Simulation summary

## Lu₄O₅S [#11]
r2SCAN results
crystal density: 9.65 g/cm3
crystal binding energy relative to isolated atoms: 7.03 eV per atom

## Lu₄O₅I₂ [#166]
r2SCAN results
enthalpy of formation: -3.24 eV per atom

## Na₅MgGeSb [#187]
r2SCAN+rVV10 results
enthalpy of formation: -0.35 eV per atom

## Cs₂Sc₂SnS₆ [#162]
PBE results
enthalpy of formation: -1.38 eV per atom